Simulation summary

Within r2SCAN, rhombohedral LiLu2NbO6 (R3) is found to have a density of 7.172 g/cm³, a mean distance to the nearest neighbour of 2.005 Å, a lattice constant a of 5.444 Å, a lattice constant c of 14.77 Å and a mean distance from the Lu site to its 6 nearest neighbours of 2.226 Å.

Within PBEsol+D3, rhombohedral Bi2O6SnSr (R3) (under an applied pressure of 4 GPa) is found to have a volume of 14.6 Å³/atom.

Within PBEsol, Ti2Nb2Ru (R-3m) is found to have a volume of 16.0 Å³/atom.

Within mBEEF, CuSn2 (Fm-3m) is found to have a volume of 21.9 Å³/atom.

cubic MnNiTaTi (F-43m) was studied in PET-MAD-S 1.6 (machine-learned potential), where its volume equals 13.7 Å³/atom.

Within PBEsol, trigonal BaSn2Te3 (P-3m1) is found to have a lowest optical phonon at the zone centre (negative if imaginary) of 41.32 cm⁻¹.

hexagonal CsNdS2 (P63/mmc) (+3% equibiaxial strain in (0001)) was studied in CHGNet 0.3.0 (machine-learned potential), where its energy relative to the unstrained cell equals 7.628 meV/atom and its mean in-plane stress, positive in tension equals 1.373 GPa.

Within HSE06, tetragonal Ge2HfV2Zr (P4mm) is found to have a volume of 16.5 Å³/atom.

Within TPSS, hexagonal CsS2Sc (P63/mmc) is found to have a calculated smallest direct gap of 2.713 eV.

trigonal HfNb2Te6 (P-31m) was studied in rVV10, where its bulk modulus equals 34 GPa.

Within PBEsol, monoclinic Au5Ta (C2/m) (under an applied pressure of 6 GPa) is found to have a volume of 16.6 Å³/atom.

Within rev-vdW-DF2, tetragonal CsKRb2S2 (P-4m2) is found to have a volume of 38.7 Å³/atom.